DFT results

At the r2SCAN on HSE06 geometries level, substitutional N on the O site in tetragonal rutile stannic oxide (charge +3, spin 1, about C1 symmetry, nucleus: Sn with 5 O at 1.97 to 2.07 Å, 2.56 Å from the atom with the most spin) (remark: this charge is never the stable one; the isotropic part lacks core polarization) shows an isotropic ¹¹⁹Sn hyperfine coupling a of 68.3 MHz and an axial ¹¹⁹Sn hyperfine coupling b (A∥ = a + 2b) of -5.30 MHz.